Calculated properties

tetragonal Cs5CuO2Te (space group P4/mmm) by SevenNet-0 (machine-learned potential) -> shear modulus (Hill average) 7.13 GPa, Young's modulus (Hill average) 18.76 GPa, elastic constant C11 28.34 GPa, elastic constant C12 8.25 GPa, elastic constant C13 11.87 GPa, elastic constant C33 32.53 GPa
Cu2InMnSe4 (space group I-42m) by MACE-MPA-0 (machine-learned potential) -> shear modulus (Hill average) 15.57 GPa, Young's modulus (Hill average) 42.62 GPa, elastic constant C11 63.79 GPa, elastic constant C12 48.79 GPa, elastic constant C13 47.47 GPa, elastic constant C33 70.84 GPa
rhombohedral Li2Lu2Pd2SnSi (space group R3m), at the lattice parameters of Li2Lu2Pd2SiGe by PBEsol -> shear modulus (Hill average) 61.62 GPa, Young's modulus (Hill average) 159.7 GPa, elastic constant C11 229.4 GPa, elastic constant C12 89.53 GPa, elastic constant C13 70.01 GPa
tetragonal NbMo8 (space group I4/mmm) by PET-OMat-S (machine-learned potential) -> shear modulus (Hill average) 103.6 GPa, Young's modulus (Hill average) 271.4 GPa, elastic constant C11 418.4 GPa, elastic constant C12 149.0 GPa, elastic constant C13 147.6 GPa, elastic constant C33 422.1 GPa
C6Br6 (space group P21/c) by r²SCAN+D3(BJ) -> shear modulus (Hill average) 6.39 GPa, Young's modulus (Hill average) 16.27 GPa, Poisson's ratio (Hill average) 0.274
trigonal TlNiGaF6 (space group P312) by PBEsol -> shear modulus (Hill average) 16.27 GPa, Young's modulus (Hill average) 43.54 GPa, elastic constant C11 84.36 GPa, elastic constant C12 44.54 GPa, elastic constant C13 29.49 GPa, elastic constant C33 49.89 GPa
orthorhombic TaNbIr (space group Fmmm) by SevenNet-l3i5 (machine-learned potential) -> shear modulus (Hill average) 19.31 GPa, Young's modulus (Hill average) 56.23 GPa, Poisson's ratio (Hill average) 0.456, longitudinal speed of sound in a polycrystal 4.044 km/s, transverse speed of sound in a polycrystal 1.153 km/s, elastic Debye temperature 150.0 K
monoclinic Mg3CdPbSeTe4 (space group Cm) by PBEsol -> shear modulus (Hill average) 4.38 GPa, Young's modulus (Hill average) 12.62 GPa, Poisson's ratio (Hill average) 0.442, longitudinal speed of sound in a polycrystal 2.974 km/s, transverse speed of sound in a polycrystal 0.961 km/s
SnSO3 (space group P21/m) by SevenNet-0 (machine-learned potential) (remark: doubtful: the cell is unstable against strain in DFT) -> shear modulus (Hill average) 7.77 GPa, Young's modulus (Hill average) 20.11 GPa, Poisson's ratio (Hill average) 0.293, longitudinal speed of sound in a polycrystal 2.570 km/s, transverse speed of sound in a polycrystal 1.390 km/s, elastic Debye temperature 181.8 K
tetragonal TiFe3Al2 (space group P4/mmm) by PET-OMat-S (machine-learned potential) -> shear modulus (Hill average) 85.73 GPa, Young's modulus (Hill average) 218.3 GPa, elastic constant C11 244.5 GPa, elastic constant C12 108.7 GPa, elastic constant C13 120.2 GPa, elastic constant C33 258.5 GPa
trigonal W4S2Se5Te (space group P3m1) by GFN1-xTB (tight binding) -> shear modulus (Hill average) 45.44 GPa, Young's modulus (Hill average) 110.0 GPa, elastic constant C11 198.2 GPa, elastic constant C12 19.62 GPa, elastic constant C13 16.07 GPa
cubic Pd3Se4 (space group Fd-3m), at the lattice parameters of Mn3Se4 by PET-OMat-S (machine-learned potential) -> shear modulus (Hill average) 19.81 GPa, Young's modulus (Hill average) 54.20 GPa, elastic constant C11 91.06 GPa, elastic constant C12 56.98 GPa, elastic constant C44 21.91 GPa, Poisson's ratio (Hill average) 0.368
hexagonal V4C2InSn (space group P-6m2) by MACE-MPA-0 (machine-learned potential) -> shear modulus (Hill average) 67.04 GPa, Young's modulus (Hill average) 172.7 GPa, elastic constant C11 269.2 GPa, elastic constant C12 103.8 GPa, elastic constant C13 73.65 GPa, elastic constant C33 202.5 GPa
CsLaPb2O6 (space group P4/mmm) by SevenNet-0 (machine-learned potential) -> shear modulus (Hill average) 54.78 GPa, Young's modulus (Hill average) 139.8 GPa, elastic constant C11 189.5 GPa, elastic constant C12 59.45 GPa, elastic constant C13 58.94 GPa, elastic constant C33 204.4 GPa
rhombohedral potassium hexafluorobismuthate(V) (KBiF6) (space group R-3) by SevenNet-l3i5 (machine-learned potential) -> shear modulus (Hill average) 5.53 GPa, Young's modulus (Hill average) 14.60 GPa, elastic constant C11 24.40 GPa, elastic constant C12 13.65 GPa, elastic constant C13 6.45 GPa, elastic constant C33 21.91 GPa
monoclinic Cd4HgS3Te2 (space group Cm) by Stillinger-Weber (force field) -> shear modulus (Hill average) 27.62 GPa, Young's modulus (Hill average) 70.46 GPa, Poisson's ratio (Hill average) 0.276, longitudinal speed of sound in a polycrystal 3.884 km/s, transverse speed of sound in a polycrystal 2.162 km/s, elastic Debye temperature 235.6 K
tetragonal Ba2Al2O5 (space group P4/mmm) by r²SCAN -> shear modulus (Hill average) 79.74 GPa, Young's modulus (Hill average) 201.3 GPa, elastic constant C11 209.1 GPa, elastic constant C12 154.0 GPa, elastic constant C13 70.67 GPa
trigonal Hf3ZrO2Te2 (space group P3m1), at the lattice parameters of Hf3ZrC2Te2 by MACE-MPA-0 (machine-learned potential) -> shear modulus (Hill average) 50.58 GPa, Young's modulus (Hill average) 135.8 GPa, elastic constant C11 187.5 GPa, elastic constant C12 109.4 GPa, elastic constant C13 121.0 GPa, elastic constant C33 218.8 GPa
trigonal diphosphorus triselenide (P2Se3) (space group P-3m1) by r²SCAN+D3(BJ) -> shear modulus (Hill average) 24.34 GPa, Young's modulus (Hill average) 61.57 GPa, elastic constant C11 135.4 GPa, elastic constant C12 35.44 GPa, elastic constant C13 14.28 GPa
trigonal Mg3SSe2 (space group P3m1) by PET-OMAD-S+D3(BJ) (machine-learned potential) -> shear modulus (Hill average) 12.32 GPa, Young's modulus (Hill average) 34.24 GPa, elastic constant C11 73.09 GPa, elastic constant C12 43.72 GPa, elastic constant C13 37.95 GPa, elastic constant C33 81.50 GPa
Mg2FeCu3 (space group R-3m) by EAM (force field) (remark: not the ground state) -> shear modulus (Hill average) 40.80 GPa, Young's modulus (Hill average) 109.0 GPa, elastic constant C11 169.7 GPa, elastic constant C12 83.69 GPa, elastic constant C13 79.05 GPa, elastic constant C33 170.6 GPa
HgZnSeTe (space group P3m1) by Stillinger-Weber (force field) -> shear modulus (Hill average) 19.14 GPa, Young's modulus (Hill average) 51.25 GPa, elastic constant C11 76.59 GPa, elastic constant C12 40.52 GPa, elastic constant C13 38.94 GPa, elastic constant C33 88.34 GPa
anticotunnite lithium sulphide by PBEsol+D3(BJ) -> shear modulus (Hill average) 30.86 GPa, Young's modulus (Hill average) 76.78 GPa, energy relative to the Fm-3m structure 24.29 meV/atom, Poisson's ratio (Hill average) 0.244, longitudinal speed of sound in a polycrystal 6.936 km/s
rhombohedral HfTiSnS6 (space group R-3), R-3 ordering, 100% unlike pairs by MACE-MPA-0+D3(BJ) (machine-learned potential) (remark: doubtful: it relaxed to a cell whose proportions differ from the given one's by over 8%) -> shear modulus (Hill average) 25.47 GPa, Young's modulus (Hill average) 65.76 GPa, highest zone-centre vibration of the computed cell 337.2 cm⁻¹, energy relative to the R3 order 0.004 meV/atom, Poisson's ratio (Hill average) 0.291
tetragonal Sr2Sc2O5 (space group P4/mmm) by PBEsol -> shear modulus (Hill average) 30.25 GPa, Young's modulus (Hill average) 83.79 GPa, elastic constant C11 175.8 GPa, elastic constant C12 172.2 GPa, elastic constant C13 66.88 GPa
Al7NP6 (space group R3m) by MACE-MPA-0 (machine-learned potential) -> shear modulus (Hill average) 36.59 GPa, Young's modulus (Hill average) 97.66 GPa, elastic constant C11 144.0 GPa, elastic constant C12 82.18 GPa, elastic constant C13 60.45 GPa, elastic constant C33 192.2 GPa
tetragonal Nb5Au2 (space group I4/mmm) by PET-OMat-S (machine-learned potential) -> shear modulus (Hill average) 20.04 GPa, Young's modulus (Hill average) 57.80 GPa, elastic constant C11 214.1 GPa, elastic constant C12 150.5 GPa, elastic constant C13 133.2 GPa, elastic constant C33 233.8 GPa
monoclinic Cu4LiAl (space group C2/m) by PET-OMAD-S (machine-learned potential) -> shear modulus (Hill average) 45.07 GPa, Young's modulus (Hill average) 119.3 GPa, Poisson's ratio (Hill average) 0.324, longitudinal speed of sound in a polycrystal 5.080 km/s, transverse speed of sound in a polycrystal 2.593 km/s, elastic Debye temperature 378.9 K
rhombohedral Cd6Cu (space group R-3), at the lattice parameters of Ag6Cu by PET-MAD-S 1.6 (machine-learned potential) -> shear modulus (Hill average) 18.91 GPa, Young's modulus (Hill average) 54.25 GPa, elastic constant C11 170.2 GPa, elastic constant C12 125.6 GPa, elastic constant C13 119.2 GPa, elastic constant C33 174.9 GPa
Ga3AlN3Sb (space group Pm) by PET-MAD-S 1.6 (machine-learned potential) -> shear modulus (Hill average) 29.19 GPa, Young's modulus (Hill average) 76.50 GPa, Poisson's ratio (Hill average) 0.310, longitudinal speed of sound in a polycrystal 4.475 km/s, transverse speed of sound in a polycrystal 2.346 km/s, elastic Debye temperature 312.3 K
tetragonal RuNi3Al4 (space group P4/mmm) by SevenNet-0 (machine-learned potential) -> shear modulus (Hill average) 41.06 GPa, Young's modulus (Hill average) 114.4 GPa, elastic constant C11 202.0 GPa, elastic constant C12 169.1 GPa, elastic constant C13 160.8 GPa, elastic constant C33 223.4 GPa
cubic rhodium aluminide (RhAl) (space group P213), at the lattice parameters of PdAl by PET-OMAD-S (machine-learned potential) -> shear modulus (Hill average) 53.05 GPa, Young's modulus (Hill average) 142.0 GPa, elastic constant C11 223.3 GPa, elastic constant C12 108.2 GPa, elastic constant C44 50.24 GPa, Poisson's ratio (Hill average) 0.339